Calculated properties

formula  symmetry  functional  remark  result
SnZr2  I4/mmm  DFT-PBEsol  -  mean density of states in a window of roughly ±0.2 eV centred on EF 0.803 states/eV per atom; mean carrier speed at the Fermi energy 2.874 10⁵ m/s; modulus of rigidity (Hill average) 46.74 GPa; Young's modulus (Voigt–Reuss–Hill average) 122.9 GPa; c11 149.6 GPa; c12 117.0 GPa
Cd3Au3Ag2  C2/m  DFT-PBEsol  doubtful: two programs disagree under PBEsol  mixing energy relative to Au3Ag and Cd3Ag in the Cmmm structure -115.6 meV atom⁻¹